Computed values

InGaPAs (space group Pmm2, orthorhombic), point defect S_P (next to 2 Ga and 2 In), 1 in 8 by r2SCAN+D3(BJ) (remark: doubtful) -> substitution energy 0.21 eV
Au3Al2 (space group Pnma, orthorhombic), point defect Ag_Au (next to 6 Al and 4 Au), 1 in 24 by MACE-MPA-0 (machine-learned potential) -> substitution energy 0.65 eV
Cs4Au2AsBi (space group Amm2), Sb substituting for Bi, 1 in 4 by PBEsol -> substitution energy -0.31 eV
Mg4Pt2InAl (space group P-6m2, hexagonal), point defect Sn_In, 1 in 4 by PBEsol -> substitution energy -0.32 eV
Mg2GaAl3O8 (space group R3m, rhombohedral), point defect N_O (next to 3 Al and 1 Mg), 1 in 32 by PBEsol -> substitution energy 6.09 eV
LaRhAgGa2 (space group Cmme), Cu substituting for Ag, 1 in 6 by PBEsol -> substitution energy -0.26 eV
Ge3S2Se (space group P21/m, monoclinic), point defect Cl_S (site 2 of 2), 1 in 8 by optB88-vdW (remark: doubtful: it relaxed to a cell whose proportions differ from the given one's by over 8%) -> substitution energy 0.19 eV
NbMo3S7Se (space group Pm, monoclinic), point defect Cr_Mo (next to 6 S), 1 in 6 by vdW-DF-cx (remark: doubtful: it includes the strain energy of another functional's geometry) -> substitution energy 0.85 eV
Ca8As5S (space group I-4, tetragonal), point defect Sn_As (site 2 of 2), 1 in 10 by PBEsol -> substitution energy 1.45 eV
H6AlO4Br (space group C2/c, monoclinic), point defect S_Br, 1 in 4 by HSE06 -> substitution energy 2.84 eV
InGa5AlSb7 (space group Cm, monoclinic), point defect Se_Sb (site 4 of 7), 1 in 21 by mBEEF (remark: doubtful: it includes the strain energy of another functional's geometry) -> substitution energy 0.12 eV
Y5Sc4In4 (space group P-1, triclinic), point defect Hf_Sc, 1 in 8 by PBEsol -> substitution energy 0.44 eV
CdAt3 (space group C2), I substituting for At (site 1 of 4), 1 in 24 by PBEsol -> substitution energy -0.27 eV
SrLa2Ag (space group P4mm, tetragonal), point defect Ba_Sr, 1 in 8 by r2SCAN -> substitution energy 0.09 eV
MgScSe2 (space group P-3m1, trigonal), point defect N_Se (next to 3 Mg and 3 Sc), 1 in 18 by rMS-RPBEl -> substitution energy 0.78 eV
NbIrCo2 (space group P4/mmm, tetragonal), point defect Ni_Co, 1 in 16 by r2SCAN -> substitution energy -0.31 eV